First-principles data

Crystal  Symmetry  System  Functional  Remark  Result
TiN(111) fully covered by NH groups sitting where the next N atoms would be  -  reaction N-H* + Hf(NMe2)4 → N-Hf(NMe2)3* + HNMe2 (Hf(NMe2)4 = tetrakis(dimethylamido)hafnium), slab cell with a surface area of 0.93 nm²  r²SCAN+rVV10  not checked against measurements; includes a surface proton's move  overall reaction energy, separated reactants to separated products -0.92 eV
amorphous indium gallium zinc oxide (In:Ga:Zn = 10:1:1 in atomic ratio) with interstitial oxygen  -  at a site where it rests at charge 0 as a peroxide ion, with O bonded to In at 2.23 Å, In at 2.25 Å, and O bonded to Zn at 1.97 Å, In at 2.26 Å, In at 2.41 Å, Fermi level at the conduction band minimum, against ½O2  r2SCAN  a learned potential made the glass; not checked against measurements, and a related check on crystals missed; a single hole may be bound too weakly; one site in one model  E_form, charge state -1 0.50 eV
(101) surface of α-cristobalite SiO2 with a single-silanol density of 4.9 nm⁻²  -  etch step (*O)3SiCl + HCl(g) → (*O)2SiCl2 + *OH (HCl breaking the Si-O back bond), 1.63 nm² slab model  rev-vdW-DF2//r²SCAN+rVV10  r2SCAN+rVV10 missed its lab check on barriers  activation barrier relative to the adsorbed reactants 1.61 eV; TS energy relative to isolated reactants 1.29 eV; Ea (reverse) 0.37 eV
gaseous CuBr  -  name: copper monobromide  ωB97X-D3(BJ)  -  Hirshfeld charge of the copper atom 0.40 e; Hirshfeld charge of the bromine atom -0.40 e
Σ73 (661)[1-10] symmetric tilt grain boundary in fcc Al  -  -  PBEsol  the same calculation in r2SCAN missed its lab check  excess energy of the grain boundary per unit area 0.416 J/m^2
4H-SiC  -  defect pair of Si-site Ge and a C monovacancy, 4H polytype, charge +2, on the C site with 4 Si at 1.89 Å and the Si site with 4 C at 1.89 to 1.90 Å, atom: Si with 3 C at 1.85 Å, 2.0 Å from the defect  PBEsol ΔSCF on r²SCAN geometries  such values missed their lab check; the frozen core may make Si's shifts 10 to 20% too large  Si 2p BE shift referenced to the same crystallographic site in the pristine host 0.97 eV; Si 2p core-level binding energy shift relative to the average over Si sites in the perfect crystal 0.99 eV
non-crystalline In–Ga–Zn oxide with [In]:[Ga]:[Zn] = 1:3:6  -  In atom (neighbours O at 2.11, 2.12, 2.15 and 2.21 Å; nearest metal Ga at 3.24 Å; 2.31 Å from the defect) with the most spin in its sphere at an O vacancy (charge +1; the missing O was bonded to 3 In and 1 Zn; nearest metals In at 2.3 Å, Zn at 2.5 Å, In at 2.5 Å, In at 2.6 Å and In at 3.0 Å)  r2SCAN  a learned potential made the glass; it may ionize in a larger cell; this form is never the stable one in HSE06  s-orbital spin population in the atom's PAW sphere 0.094 electrons; p-orbital spin population in the atom's PAW sphere 0.033 electrons; d-orbital spin population in the atom's PAW sphere 0.007 electrons
(0001)-oriented β-Si3N4 with 6.0 NH2 and 6.0 NH surface species per nm²  -  band of the N-H stretch of weakly hydrogen-bonded NH bonded to Hf and Si (one mode per cell) at the reacting site after the step N-H* + Hf(NEtMe)4 → N-Hf(NEtMe)3* + HNEtMe, A_cell = 1.5 nm²  PBEsol  the product may have lower forms  bond length averaged over the stretching bonds 1.026 Å
non-crystalline In–Ga–Zn oxide with [In]:[Ga]:[Zn] = 1:1:2  -  O atom (bonded to 2 Ga and 1 Zn; 3.22 Å from the defect) at interstitial H (charge +1; as a hydroxyl; nearest metals Zn at 2.5 Å, Zn at 2.6 Å, Zn at 2.6 Å, Zn at 2.9 Å and Zn at 3.0 Å)  r2SCAN  not checked against measurements; a learned potential made the glass; includes a lasting rearrangement of the glass; without the cell's charged background, about 0.2 eV higher per unit of positive charge; with the core hole its sign may differ  initial-state oxygen 1s core-electron binding energy minus its mean value in the film without defects 0.14 eV; initial-state O 1s core-level shift (CLS) from the same atom's binding energy in the pristine structure -0.04 eV
amorphous ternary oxide containing indium and zinc in a mole ratio of 1 to 3  -  O atom (bonded to 5 Zn; to 4 Zn without the defect; 2.84 Å from the defect) at interstitial H (charge -1; as H on metal; nearest metals Zn at 1.7 Å, Zn at 1.7 Å, Zn at 2.6 Å, Zn at 2.6 Å and Zn at 2.7 Å)  HSE06 on r²SCAN geometries  such values missed their lab check; a learned potential made the glass; usually not the lowest form at this charge; the sign means little, as η is near 1  electric quadrupole coupling constant C_Q of the O-17 nucleus 1.88 MHz
missing O atom with H added, near the boundary of amorphous Al2O3 on amorphous InGa3Zn2O8  -  d_int = 5.2 Å (in a-Al2O3, from interface #1)  r2SCAN  one site in one model; a lower structure may be missing; the passivant doesn't stay bonded at the defect; not checked against measurements  ΔE_pass relative to H2 molecules, EF at mid-gap of a-InGa3Zn2O8 (negative = exothermic) -1.32 eV
HfZrO4  Pc  Al on Zr's site, polar orthorhombic phase, Hf and Zr in alternate (001) planes, charge 0, spin 1/2, about C1 symmetry, nucleus: Zr with 7 O at 2.04 to 2.29 Å, 3.68 Å from the atom with the most spin  r²SCAN on HSE06 geometries  a lower, rearranged state exists; the isotropic part is numerically unsure by about 3 MHz; the isotropic part lacks core polarization; in a test radical the isotropic part was over 25% off the all-electron value  a_iso(⁹¹Zr) 3.10 MHz